Task: estimate the harmonic transition-state theory on rev-vdW-DF2 result for the reaction Si2Cl6* → 2 SiCl3* on Co/Si-terminated CoSi(100) precovered with 0.6 iPr-dad per nm² (1.56 nm² cell, iPr-dad: 1,4-diisopropyl-1,4-diazabutadiene) (remark: this method missed its lab check on clean surfaces' barriers; an adsorbed state may be short-lived; the saddle is mainly another motion than the bond's breaking; may be too fast, as any rise to the separated fragments isn't counted; further bonds break past the saddle).
Answer: log10(kf/s⁻¹) at 200 °C 11.6, log10(kf/s⁻¹) at 300 °C 11.9 and log10(kf/s⁻¹) at 400 °C 12.1